Computed values

r2SCAN on HSE06 geometries run on diamond cubic Si (Fd-3m), Pt on Si's site next to S on Si's site, charge +1, spin 1/2, about C1 symmetry, nucleus: Pt with 3 Si at 2.33 to 2.35 Å and 1 S at 2.45 Å, part of the defect and with the most spin (remark: transition-metal guests' couplings missed their lab check; much of the isotropic part may be the PAW potential's error; the orbital term is left out, and may be large; in a test radical the isotropic part was over 25% off the all-electron value) finished: isotropic ¹⁹⁵Pt hyperfine coupling constant A_iso = -401 MHz
r2SCAN on HSE06 geometries run on α-Al₂O₃ (R3̄c), interstitial Pt (Ptᵢ), charge -1, spin 1/2, about C1 symmetry, nucleus: Pt with 3 O at 2.15 to 2.24 Å and 4 Al at 2.29 to 2.31 Å, part of the defect and with the most spin (remark: transition-metal guests' couplings missed their lab check; this charge is never the stable one; in a test radical the isotropic part was over 25% off the all-electron value) finished: isotropic ¹⁹⁵Pt hyperfine coupling constant A_iso = 18856 MHz, anisotropic ¹⁹⁵Pt hyperfine coupling constant b (A∥ = a + 2b) = 88.9 MHz